gas-phase electron–VOCl collision process yielding the VO⁺ fragment ion, a neutral Cl atom and 2 free electrons
functional: CCSD(T)//ωB97X-D3(BJ)
remark: not checked against measurements; some of this molecule's thresholds have a large triples correction
thermochemical reaction threshold ΔE(0 K): 11.73 eV

monoclinic Ga2O3, substitutional Ni impurity at the Ga site (Ni_{Ga}), charge 0, spin 1/2, on the Ga site with 6 O at a mean 2.00 Å, about C1 symmetry, nucleus: O with 3 Ga at 1.88 to 2.12 Å and 1 Ni at 1.97 Å, 1.97 Å from the atom with the most spin
functional: r2SCAN on HSE06 geometries
remark: in a test radical the isotropic part was over 25% off the all-electron value
isotropic hyperfine interaction with the oxygen-17 nucleus: -17.1 MHz
¹⁷O dipolar hyperfine coupling T (A∥ = a_iso + 2T): -0.73 MHz

amorphous oxide with a metal composition of In:Ga:Zn = 5:1:3, O atom (bonded to 1 In, 1 Ga and 2 Zn; 2.52 Å from the defect) at an O vacancy holding two H (charge +2; as one H on metal and a hydroxyl; the missing O was bonded to 3 In and 1 Ga; nearest metals Ga at 1.8 Å, In at 2.3 Å, In at 2.3 Å, In at 2.3 Å and In at 3.5 Å)
functional: r2SCAN
remark: not checked against measurements; a learned potential made the glass; without the cell's charged background, about 0.2 eV higher per unit of positive charge; with the core hole its sign may differ
initial-state ΔBE(O 1s) vs. the O mean in the defect-free film: 0.29 eV
O 1s binding energy shift without final-state effects, relative to the same atom in the absence of the defect: 0.38 eV

free-standing SnO2 in the rutile structure (P42/mnm, (110) slab, thickness = 4 cation layers), 2 by 1 cell, top and bottom faces each with 2 × (O removed, NH put in its place) per 43 Å² cell
functional: one-shot HSE06 on r2SCAN+rVV10 orbitals and geometries
remark: not checked against measurements
surface formation energy (mean of both faces, relative to the crystal and free NH3 and H2O at 0 K): 1.35 J m⁻²
energy relative to the bulk rutile (P42/mnm) phase and free NH3 and H2O at 0 K: 453.7 meV per cation
energy of reaction of the bare film with NH3 to release H2O, per O replaced by NH (exothermic if negative): 0.184 eV

gas-phase ion-pair formation e⁻ + AlMe(hfac) → Al(hfac)⁻ + CH3⁺ + e⁻, hfac: hexafluoroacetylacetonato
functional: r2SCAN-D4//ωB97X-D3(BJ)
remark: not checked against measurements
thermochemical reaction threshold ΔE(0 K): 10.84 eV

beta-Si3N4 [P63/m], P on N's site, charge 0, on the N site with 3 Si at 1.73 to 1.74 Å, atom: Si with 3 N at 1.72 to 1.74 Å and 1 P at 2.10 Å, 2.1 Å from the defect
functional: PBEsol ΔSCF on r2SCAN geometries
remark: such values missed their lab check; the frozen core may make Si's shifts 10 to 20% too large
Si 2p XPS chemical shift relative to the defect-free host: -0.65 eV

aminated m-HfO2(001) surface with 3.8 bridging NH2 and 3.8 bridging OH groups per nm², following uptake of 7.6 HCl molecules per nm², removal of one surface atom as H2O(g), in-plane supercell area: 1.05 nm2
functional: r2SCAN+rVV10
remark: not checked against measurements; a rebuilt layer, which a real surface needn't reach; an upper bound; the starting surface has a lower form
E_removal (easiest site found, any ligands from the surface): 1.82 eV

amorphous indium zinc oxide with an atomic In:Zn ratio of 2:1, O atom (bonded to 1 In and 2 Zn; 2.74 Å from the defect) at interstitial H (charge -1; as H on metal; nearest metals In at 1.9 Å, In at 1.9 Å, In at 3.0 Å, In at 3.1 Å and In at 3.4 Å)
functional: LAK on r2SCAN geometries
remark: such values missed their lab check; a learned potential made the glass; the structure isn't a minimum in HSE06; usually not the lowest form at this charge
¹⁷O QCC (C_Q): -4.98 MHz

single gas-phase pair of neutral Zn and Zr atoms, pair energy minus the sum of the isolated-atom energies, lowest state found
functional: scalar-relativistic LDA
remark: not checked against measurements
interaction energy at a separation of 1.3 Å: 34.49 eV
interaction energy at a separation of 1.4 Å: 22.71 eV
interaction energy at a separation of 1.5 Å: 14.99 eV
interaction energy at a separation of 1.6 Å: 9.825 eV
interaction energy at a separation of 1.8 Å: 3.868 eV
interaction energy at a separation of 2 Å: 1.026 eV

Al-doped HfO2/SiO2 on Si(001), O atom (bonded to 1 Si at 1.64 Å and 2 Hf at 2.07 to 2.31 Å; 1.4 Å into the amorphous HfO2 from the SiO2/HfO2 interface nearest the channel's upper face) in a stack
functional: PBEsol ΔSCF on HSE06 geometries
remark: atoms' shifts narrowly missed their lab check; one small model of the interface; a final state kept from drawing electrons into an empty level; includes this model's interface dipole
O 1s BE shift (vs. mean line inside the a-SiO2 on top of the channel): -0.22 eV
initial-state component of the O 1s binding-energy shift, referenced to the average peak position inside the a-SiO2 on the channel's top surface: 0.54 eV
core-hole relaxation part of the O 1s chemical shift with respect to the interior average of the amorphous SiO2 on the channel's upper surface: -0.76 eV

gas-phase reaction Ni(acnac)2 → Ni(acnac) + acnac, acnac: 4-methylamino-3-penten-2-onato
functional: a collision-limit estimate on ωB97M(2)//PBE0-D3(BJ)
remark: not checked against measurements; a ground state's spin is unsure
log₁₀ of the upper-bound high-pressure-limit rate coefficient in s⁻¹ at 200 °C: -15.9
log₁₀ of the upper-bound high-pressure-limit rate coefficient in s⁻¹ at 300 °C: -9.5
log₁₀ of the upper-bound high-pressure-limit rate coefficient in s⁻¹ at 400 °C: -5.1

clean (0001) facet of Ru, reaction C6H15O3Si* + H2 → Si(nPr)(OMe)3 + H* at a full inhibitor layer of trimethoxy(propyl)silane (bound by Si(nPr)(OMe)3 → SiC6H15O3* + ½ H2; 1.9 per nm²), 1.57 nm² periodic slab model
functional: optB88-vdW//r2SCAN+rVV10
remark: r2SCAN+rVV10 missed its lab check on layers' densities and losses; a barrierless path may exist; a higher saddle may lie on the way; the adsorbed molecule has a nearly broken bond; the reference surface relaxed to a lower form
activation barrier from the adsorbed state: 0.04 eV

Ir [Fm-3m, cubic], suspended (100)-oriented film, 1.16 nm in thickness,, thickness: 6 atomic layers, top-side adsorbate: ordered F at 6.7 atoms/nm², temperature: 300 K, transport direction: [001]
functional: PBEsol on rescaled r2SCAN geometries
remark: not checked against measurements
ballistic conductance per unit width for a Fermi level shift of -0.2 eV: 21.5 G₀/nm
ballistic conductance per unit width for a Fermi level shift of -0.1 eV: 19.9 G₀/nm
ballistic conductance per unit width for a Fermi level shift of +0.1 eV: 19.3 G₀/nm
ballistic conductance per unit width for a Fermi level shift of +0.2 eV: 18.3 G₀/nm

reaction Ni(tmeda)Cl2(g) + 4 SiH3Cl(g) → NiSi(s) + tmeda(g) + 3 SiCl2(g) + 6 H2(g), tmeda: tetramethylethylenediamine
functional: ωB97M(2) with measured sublimation enthalpies and rev-vdW-DF2's formation energy of the solid
remark: the same calculation in ωB97M-V missed its lab check
ΔH(298 K) of reaction: 3.13 eV

threefold-coordinated N with a dangling bond (bonded to three Ga) near the Al2O3/GaN(0001) interface, 1.1 Å into the GaN from interface 2, the N face, (000-1), of GaN against Al2O3, total charge 0, reaction: N• + H2 → N-H + H
functional: HISS
remark: one path at one site in one model; the start was held apart, and is no minimum; the released atom ends up bonded, not free; a doubtful saddle; no saddle lies above both ends; not checked against measurements
forward reaction barrier: 0.00 eV

La/Al co-doped CaTiO3 perovskite (6 La replacing Ca and 6 Al replacing Ti per 8 f.u.), one quasi-random cell, stress-free, space group Amm2, pseudocubic axes a ≤ b ≤ c
functional: LDA
remark: the same calculation in r2SCAN+rVV10 missed its lab check
soft-mode frequency along the a axis: 166 cm^-1
soft-mode frequency ωs in the b direction: 161 cm^-1
soft-mode frequency (E ∥ c): 161 cm^-1
a-axis soft-mode contribution normalized to the a-axis ionic dielectric constant: 0.47
b-axis soft-mode contribution normalized to the b-axis ionic dielectric constant: 0.29
ratio of the soft-mode dielectric strength to the ionic permittivity along c: 0.29